Compound & Symmetry & Functional & DOS(E$_{F}$) [per eV per atom] \\
\hline
TaCrMn$_{4}$ & #216 & r2SCAN & 0.63 \\
V$_{10}$Ge$_{7}$ & #162 & r2SCAN & 0.60 \\
PdInBi & Cmcm & r²SCAN+rVV10 & 0.38 \\
HfRh$_{5}$Zn$_{2}$ & #139 & r2SCAN & 0.45 \\
La$_{6}$C$_{2}$O$_{2}$N & #12 & r2SCAN & 0.33 \\
Ag$_{5}$Cu$_{3}$F$_{12}$ & #189 & r²SCAN+U & 0.28 \\
Sr$_{5}$Ir$_{2}$Zn$_{5}$ & #12 & r2SCAN & 0.49 \\
Ho2Au & Pnma & r2SCAN & 0.83 \\
Pd$_{2}$PtAl$_{3}$ & #123 & r2SCAN & 0.30 \\
YZrZn & #63 & r2SCAN & 0.81 \\
SrLa$_{6}$In$_{5}$ & #71 & r2SCAN & 0.85 \\
SrRhPdGa2 & P4/nmm & r2SCAN & 0.50 \\